Q: What does DD-r2SCANH with spin-orbit coupling give for As1 P1 Ru1 (space group Pmn2₁)?
A: The computed E_g is 0.81 eV.
In experiments on As1 P1 Ru1 (phase not stated), the optical gap is 0.8 eV (298 K, approximate, sintered powder, diffuse reflectance).

Q: What does HSE06+D3 give for AgGa2SbTe2 (space group Cmc21)?
A: The computed E_g is 0.77 eV.

Task: estimate the DD-r2SCANH with spin-orbit coupling result for I1 Li1 Rb2 Te1 (space group P4/nmm).
Answer: computed E_g 3.85 eV

Q: What does GW (G0W0 from r2SCAN) give for H2 K1 O4 Ta1 (space group Ama2)?
A: The computed E_g is 5.29 eV.

Task: estimate the an optimally tuned hybrid with spin-orbit coupling result for Na2Pb2O3 (space group I213).
Answer: computed E_g 1.49 eV

Q: What does G0W0 with spin-orbit coupling give for tetragonal NbO(PO₄)?
A: The computed E_g is 5.71 eV.

Task: estimate the HSE result for Bi4I3Br (space group Cmc21).
Answer: computed E_g 1.28 eV

Task: estimate the HSE result for CsCuO2 (space group Cmcm).
Answer: computed E_g 3.07 eV

Task: estimate the HSE result for Hg2 O5 Si2 (space group C2).
Answer: computed E_g 4.54 eV

Task: estimate the r²SCAN result for Ga2 Ra1 S4 (space group Cccm).
Answer: computed E_g 3.14 eV

Q: What does HSE give for P2 Zn1 (space group I4₁22)?
A: The computed E_g is 1.67 eV.
Experimentally, P2 Zn1 (β, monoclinic) has a band gap of 1.6 eV (single crystal, exciton series limit, exciton absorption series).

Q: What does r2SCAN+U give for F3 Li7 Mn2 O6 (space group R3̄)?
A: The computed E_g is 2.97 eV.

Task: estimate the G0W0 with spin-orbit coupling result for Cs2 O3 Rb1 Sb1 (space group P2₁3).
Answer: computed E_g 5.32 eV

Q: What does r²SCAN give for Rh1 Si2 Y1 (space group Immm)?
A: The computed E_g is 0.00 eV.

Q: What does r²SCAN give for CaFe2O4-type BaHo₂O₄ (remark: 4f levels left out)?
A: The computed E_g is 3.80 eV.

Q: What does HSE give for Ho2 O10 Yb7 (space group Cmcm) (remark: 4f levels left out)?
A: The computed E_g is 0.77 eV.